First-principles data

## Si on Al's site near the interface of amorphous Al2O3 on amorphous SiO2, 4.9 Å into the amorphous Al2O3 from interface 2, at a site bonded to 5 O
HISS results
remark: one site in one model; a metastable level in HSE06; includes a wider rearrangement of the stack; not converged with the cell's size; the same calculation in HSE06 missed its lab check
transition level above valence band of amorphous Al2O3 (0/-1): 5.20 eV